First-principles data

Compound  Space group  Functional  Result
RhCo5  P-62m, #189  r²SCAN  volume 11.3 Å³ per atom
ordered MgS0.5Se0.25Te0.25  P3m1, #156  r²SCAN  mean electron mass 0.28 electron masses